Calculated properties

Calculations on the (10-11) surface of SrMn2F6 in P-31m (14.0 Å film) with r²SCAN+rVV10 yield an electron affinity (EA) of 2.5 eV.